DFT results

Within RPBE, Mo at the Σ9 (114)[1-10] symmetric tilt grain boundary in bcc W (1.17 solute atoms per nm²) (remark: the same calculation in r2SCAN missed its lab check) is found to have a segregation energy from its most stable site in bulk W (negative if bound) (most stable site) of -0.18 eV.